{"compound": "ordered GeTe0.5Se0.5", "space_group": "Pm", "method": "optB88-vdW", "energy relative to the composition-weighted average of GeTe and GeSe in their R3m forms [meV atom⁻¹]": 19.27}